First-principles data

- O2Ru in P42/mnm: r2SCANh (remark: without LO-TO splitting) top zone-centre optical mode 778 cm^-1 [experiment: highest zone-centre phonon = 716 cm⁻¹ (rutile, single crystal, B2g, highest of Raman-active modes only, Raman scattering)]
- LaNi in Cmcm: RPBE enthalpy of formation -0.33 eV/atom [experiment: formation enthalpy = -49.6 kJ/mol, or -0.257 eV/atom (CrB type)]